Formula  Space group  Method  E_form [eV atom⁻¹]  observed
ZnAl2Se3S  P1  r2SCAN meta-GGA  -1.04  -
Hg3Te2S  Cmc21  r2SCAN+rVV10  -0.16  -
wurtzite LiCl  -  r2SCAN meta-GGA  -2.07  LiCl (Fm-3m): formation enthalpy -408.6 kJ/mol (298 K)
Ba2FeScO5  P21/m  r2SCAN+U  -2.97  -